With PBEsol, we obtain for a (11-20) slab of hexagonal AgCeGe (P63mc) (4.5 Å thin film) an average nearest-neighbour interatomic distance of 2.798 angstrom, a slab thickness d between the centres of the outermost atoms of 2.672 angstrom and a shortest interatomic distance d_min of 2.682 angstrom.

With r2SCAN, we obtain for the (11-20) surface of SnGeSeTe (R3m) (6.3 Å film) an average nearest-neighbour interatomic distance of 2.641 angstrom, a slab thickness d between the centres of the outermost atoms of 4.211 angstrom and a shortest interatomic distance d_min of 2.531 angstrom.

With r2SCAN, we obtain for a (110) slab of tetragonal Ru4WV5 (P4/mmm) (8.5 Å thin film) an average nearest-neighbour interatomic distance of 2.509 angstrom, a slab thickness d between the centres of the outermost atoms of 6.447 angstrom and a shortest interatomic distance d_min of 2.392 angstrom.

Calculations on a film with its surfaces parallel to the (100) planes of La3B2N4 (ca. 7 Å thick, outermost lanthanum exchanged for cerium) with PBEsol yield an average nearest-neighbour interatomic distance of 1.779 angstrom, a distance between the outermost atomic planes of 5.329 angstrom and a distance from a substituted site to the nearest host atom in the film of 2.228 angstrom.

Calculations on the (10-10) surface of Ti3Pd4In2 (P-3m1) (15.4 Å film) with r2SCAN yield an average nearest-neighbour interatomic distance of 2.683 angstrom, a slab thickness d between the centres of the outermost atoms of 14.11 angstrom and a shortest interatomic distance d_min of 2.621 angstrom.

With r2SCAN, we obtain for a (010) slab of monoclinic Ti3Zr2Ge4 (P21/c) (13.8 Å thin film) an average nearest-neighbour interatomic distance of 2.606 angstrom, a slab thickness d between the centres of the outermost atoms of 12.55 angstrom and a shortest interatomic distance d_min of 2.529 angstrom.

Calculations on a (10-10) slab of hexagonal In3CuCa3Si2 (P-62m) (18.7 Å thin film) with r2SCAN yield an average nearest-neighbour interatomic distance of 2.844 angstrom, a slab thickness d between the centres of the outermost atoms of 17.65 angstrom and a shortest interatomic distance d_min of 2.699 angstrom.

With r2SCAN, we obtain for the (10-10) surface of MgNi4Ga3 (R-3m) (4.7 Å film) an average nearest-neighbour interatomic distance of 2.364 angstrom and a shortest interatomic distance d_min of 2.259 angstrom.

Calculations on the (001) surface of Zr5S2 (C2/c) (9.6 Å film) with r2SCAN yield an average nearest-neighbour interatomic distance of 2.603 angstrom, a slab thickness d between the centres of the outermost atoms of 8.465 angstrom and a shortest interatomic distance d_min of 2.527 angstrom.

With HSE06, we obtain for the (010) surface of BaAu2GeTe4 (I222) (11.9 Å film) an average nearest-neighbour interatomic distance of 2.725 angstrom, a slab thickness d between the centres of the outermost atoms of 11.74 angstrom and a shortest interatomic distance d_min of 2.598 angstrom.

With PBEsol, we obtain for a (110) slab of cubic FeTa (Pm-3m) (10.7 Å thin film) an average nearest-neighbour interatomic distance of 2.543 angstrom, a slab thickness d between the centres of the outermost atoms of 8.601 angstrom and a shortest interatomic distance d_min of 2.449 angstrom.

Calculations on a (100) slab of monoclinic SnInSr2 (P21/m) (18.7 Å thin film) with r2SCAN yield an average nearest-neighbour interatomic distance of 3.189 angstrom, a slab thickness d between the centres of the outermost atoms of 16.87 angstrom and a shortest interatomic distance d_min of 2.905 angstrom.

Calculations on a (010) film of MgCdZn3Te5 (about 9 Å thick (on the ordered crystal's own axes), with O for the outermost Te) with PBEsol yield an average nearest-neighbour interatomic distance of 2.185 angstrom, a distance between the outermost atomic planes of 6.290 angstrom and a distance from a substituted site to the nearest host atom in the film of 1.794 angstrom.

Calculations on the (010) surface of MgCd4Se2Te3 (Cm) (6.7 Å film) with HSE06 yield an average nearest-neighbour interatomic distance of 2.650 angstrom, a slab thickness d between the centres of the outermost atoms of 4.995 angstrom and a shortest interatomic distance d_min of 2.506 angstrom.

Calculations on a (110) slab of tetragonal Al2NiTa (P4/mmm) (10.0 Å thin film) with r2SCAN yield an average nearest-neighbour interatomic distance of 2.521 angstrom, a slab thickness d between the centres of the outermost atoms of 8.146 angstrom and a shortest interatomic distance d_min of 2.387 angstrom.

Calculations on a (100) slab of tetragonal iridium dioxide (P42/mnm) (6.7 Å thin film) with PBEsol yield an average nearest-neighbour interatomic distance of 1.947 angstrom, a slab thickness d between the centres of the outermost atoms of 6.496 angstrom and a shortest interatomic distance d_min of 1.943 angstrom.